Calculations on boron replacing carbon in zinc-blende SiC (3C polytype, charge +1, spin 1, about C3v symmetry, nucleus: C with 4 Si at 1.87 to 1.89 Å, 3.08 Å from the atom with the most spin, mean of 3 alike) with PBEsol on HSE06 geometries (remark: the ground state is unsure) yield an isotropic ¹³C hyperfine coupling a of 0.85 MHz, an axial ¹³C hyperfine coupling b (A∥ = a + 2b) of 1.55 MHz and a net spin on the atom (in its Voronoi cell) of 0.030 electrons.

With PBEsol on HSE06 geometries, we obtain for a substitutional fluorine impurity in diamond (C) (charge -2, spin 1/2, about Cs symmetry, nucleus: C with 4 C at 1.48 to 1.56 Å, 1.48 Å from the atom with the most spin, mean of 2 alike) an isotropic ¹³C hyperfine coupling a of -11.9 MHz, an axial ¹³C hyperfine coupling b (A∥ = a + 2b) of 0.99 MHz and a net spin on the atom (in its Voronoi cell) of 0.001 electrons.